Calculated properties

optB88-vdW predicts that ZrPtS4 [C2/m] has a hole mass (harmonic mean over directions) of 0.844 m_e.
In experiments on unstrained GaP (cubic, F-43m), the hole mass is 0.6 m_e. DFT-PBEsol predicts that wurtzite GaP [P63mc] (+1.6% biaxial strain in the (10-10) plane, other dimensions held) has a hole mass (harmonic mean over directions) of 0.222 m_e, an energy relative to the unstrained cell of 6.540 meV/atom and a mean in-plane stress, positive in tension of 3.156 GPa.
GFN1-xTB (tight binding) gives W3MoS2Se6 [P3m1] (-1.2% uniaxial strain along [11-20]) a hole mass (harmonic mean over directions) of 0.825 m_e, an energy relative to the unstrained cell of 1.453 meV/atom and a uniaxial stress, positive in tension of -2.132 GPa.
DFT-PBE predicts that orthorhombic Ca3AsSb [Pmm2, #25] (+1% biaxial strain parallel to (001)) (remark: doubtful) has a hole mass (harmonic mean over directions) of 0.707 m_e.
PBEsol+D3(BJ) predicts that orthorhombic HgBe3S2Se2 [Pmm2, #25] (+1% biaxial strain parallel to (010)) has a hole mass (harmonic mean over directions) of 0.631 m_e.
GLLB-SC predicts that monoclinic Ga4B3P7 [Cm, #8] (ε_[001] = +3%, uniaxial) has a hole mass (harmonic mean over directions) of 0.289 m_e.
r2SCAN+D3(BJ) gives orthorhombic MgCd2SnO4 [Amm2, #38] (+2% strain along the [010] axis, no transverse cell relaxation) a hole mass (harmonic mean over directions) of 0.786 m_e, an energy relative to the unstrained cell of 1.423 meV/atom and a uniaxial stress, positive in tension of 1.799 GPa.
TASK predicts that HfSi4C5 [I-4m2] (remark: doubtful) has a hole mass (harmonic mean over directions) of 0.615 m_e.